First-principles data

PET-OMat-S (machine-learned potential) predicts that trigonal MoPt3Si5 (P3m1) has an atomic volume of 17 Å³ per atom.

HSE06 predicts that In3AlP3As (P3m1) (-2.25% biaxial strain in the (0001) plane) has a perpendicular strain ε⊥ along the (0001) normal of 1.210 %.

PET-OMat-S (machine-learned potential) predicts that Sc5Cu4Al (P4/mmm) has a polycrystalline shear modulus in the Voigt-Reuss-Hill approximation of 37.63 GPa, a polycrystalline Young's modulus (Hill) of 98.16 GPa, a C11 of 115.4 GPa, a C12 of 64.31 GPa, a C13 of 71.84 GPa and a C33 of 105.1 GPa.

PBEsol+DMFT gives BaVAs2O8 (C2/m) (at 15 GPa) a maximum PM-phase persistent d-shell moment of 0.979 Bohr magnetons and a maximum instantaneous local moment of a d shell of 1.530 Bohr magnetons.